First-principles data

Within harmonic transition-state theory on RPBE//rev-vdW-DF2, the reaction AlH(CH3)* → AlH* + CH3* on Al-terminated RuAl(100) is found to have a log10 of the forward rate constant in s⁻¹ at 200 °C of 6.8, a log10 of the forward rate constant in s⁻¹ at 300 °C of 7.9, a log10 of the forward rate constant in s⁻¹ at 400 °C of 8.6 and a log10 kb (s⁻¹ per site, unit coverages) at 300 °C of 8.2.
An O atom (bonded to 3 In and 1 Ga at 1.87 to 2.30 Å) in indium gallium oxide (amorphous, 3 In per 1 Ga) (defect-free, melt-quenched sample 3) was studied in r²SCAN with semicore states (remark: such values missed their lab check; a learned potential made the glass), where its C_Q(¹⁷O) equals -2.47 MHz.